Q: What does TPSS give for SrFe2PAs in I4mm, tetragonal?
A: The D(E) averaged from about 0.4 eV below to about 0.4 eV above E_F is 0.669 states/eV per atom.

Q: What does TM give for Co2ZnSn in I4/mmm, tetragonal?
A: The D(E) averaged from about 0.4 eV below to about 0.4 eV above E_F is 0.621 states/eV per atom, the spin polarization near E_F is 11.39 % and the maximum atom-resolved spin moment is 0.499 μB.

Q: What does PBEsol give for Ni2MoWGe4Si4 in C222?
A: The D(E) averaged from about 0.4 eV below to about 0.4 eV above E_F is 0.692 states/eV per atom.

Task: estimate the r2SCAN result for La2NiZnB in P4/mmm, tetragonal.
Answer: D(E) averaged from about 0.4 eV below to about 0.4 eV above E_F 0.754 states/eV per atom and highest Gamma-point phonon wavenumber of the calculated cell 726.9 1/cm

Task: estimate the r2SCAN result for HfZr3Ti2N6 in P-3m1.
Answer: D(E) averaged from about 0.4 eV below to about 0.4 eV above E_F 0.360 states/eV per atom

Task: estimate the MS-B86bl result for Lu3Pd6Ag2Au in C2/m, monoclinic.
Answer: D(E) averaged from about 0.4 eV below to about 0.4 eV above E_F 0.302 states/eV per atom

Task: estimate the r²SCAN+SOC result for La3Y3Bi3Te2Se in Cm, monoclinic (at 4 gigapascals).
Answer: D(E) averaged from about 0.4 eV below to about 0.4 eV above E_F 0.441 states/eV per atom

Q: What does PBEsol give for NiGa2Se4 in I-42m?
A: The D(E) averaged from about 0.4 eV below to about 0.4 eV above E_F is 0.664 states/eV per atom, the highest Gamma-point phonon wavenumber of the calculated cell is 261.9 1/cm and the maximum atom-resolved spin moment is 0.750 μB.